DFT results

At the LAK on r2SCAN geometries level, an O atom (bonded to 4 Zn; 2.66 Å from the defect) at interstitial H (charge -1; as H on metal; nearest metals Zn at 1.6 Å, Zn at 1.7 Å, Zn at 2.4 Å, Zn at 2.4 Å and Zn at 3.0 Å) in amorphous Ga-Zn oxide (Ga:Zn = 1:5) (remark: such values missed their lab check; a learned potential made the glass; usually not the lowest form at this charge) shows a ¹⁷O quadrupolar coupling constant C_Q of -3.10 MHz.